Calculated properties

trigonal Np2H2SeS (P-3m1, trigonal) by DFT (r2SCAN) → effective mass of electrons 0.41 m_0
NH4B11O16(OH)2 (C2/c) by r2SCAN+rVV10 → effective mass of electrons 0.62 m_0
orthorhombic LaCuO3 (Pbcm, orthorhombic) by DFT (r2SCAN) → effective mass of electrons 2.80 m_0
K3Pr2PmSe6 (C2/m) by r2SCAN+rVV10 → effective mass of electrons 0.53 m_0
MgTc2O8 (P-3m1) by r2SCAN+rVV10 → effective mass of electrons 4.20 m_0
orthorhombic PbBiO2I (Cmcm, orthorhombic) by DFT (r2SCAN) → effective mass of electrons 0.34 m_0
rhombohedral YCr(BO3)2 (R-3, rhombohedral) by r2SCAN+U → effective mass of electrons 2.00 m_0
rhombohedral Mg2Sc3TiS8 (R-3m, rhombohedral) by DFT (r2SCAN) → effective mass of electrons 0.78 m_0
K3InPa2Te6 (C2/m) by r2SCAN+rVV10 → effective mass of electrons 14.00 m_0
monoclinic Ca2YMoO6 (C2/m, monoclinic) by r2SCAN+U → effective mass of electrons 1.30 m_0
C17H12N2O (P-1) by r2SCAN+rVV10 → effective mass of electrons 5.40 m_0
trigonal Bi2Te2BrCl (P3m1, trigonal) by r2SCAN+rVV10 → effective mass of electrons 0.23 m_0
cubic Tm2MgSe4 (Fd-3m, cubic) by r2SCAN+rVV10 → effective mass of electrons 0.40 m_0
monoclinic Li3CuFe2O6 (C2/m, monoclinic) by r2SCAN+U → effective mass of electrons 4.30 m_0
cubic NaAu3TiSe4 (P-43m, cubic) by r2SCAN+rVV10 → effective mass of electrons 0.20 m_0
monoclinic RbLi3Se2 (C2/m, monoclinic) by DFT (r2SCAN) → effective mass of electrons 0.32 m_0